First-principles data

According to PBEsol, Ga2NP (#160) (remark: without LO-TO splitting) has a highest phonon wavenumber at q = 0 (without LO–TO splitting) of 618 1/cm.
At the PBEsol level, Hg3Te2I2 (#199) (remark: without LO-TO splitting) shows a highest phonon wavenumber at q = 0 (without LO–TO splitting) of 173 1/cm.
At the PBEsol level, SrLi2Al3 (P6/mmm) shows an atomic volume of 20.0 Å³/atom.
According to HSE06+BSE, Li3ClI2 (Imm2) (+0.75% biaxial strain in the (001) plane) has a BSE refractive index at 589 nm of 1.983.
At the SOGGA level, Ba3MgO4 (#65) shows a me* of 0.55 m0.
According to r²SCAN+D3(BJ), CaClI (#12) (ε_[001] = -1.5%, uniaxial) has a strain energy of 0.783 meV per atom and an axial stress under uniaxial loading (tensile positive) of -0.488 GPa.
According to PBEsol, FePtAgNi5 (#123) has a compression modulus of 211 GPa.
According to PBEsol, CaY2InO (#123) has an atomic volume of 21.3 Å³/atom.
According to r2SCAN, MgTiCu2 (Fm-3m) has an average DOS within approximately ±0.2 eV of the Fermi level of 0.547 states/eV per atom, an average Fermi velocity of 4.136 10⁵ m/s, a G_VRH of 58.93 GPa, a Hill Young's modulus EH of 150.8 GPa, a C11 of 158.6 GPa and a C12 of 91.27 GPa.
At the r2SCAN level, Ti2MoB2 (#127) shows an average DOS within approximately ±0.2 eV of the Fermi level of 0.465 states/eV per atom.
At the PBEsol level, ZrScAg8 (#83) shows an average DOS within approximately ±0.2 eV of the Fermi level of 0.231 states/eV per atom.
At the MS1 level, PbSnS2 (#166) (remark: doubtful: the gap is so narrow that the bands may be crossed or inverted) shows a calculated band-gap energy of 0.08 eV. Experimentally, PbSnS2 (Pnma) has an optical gap of 1.05 eV.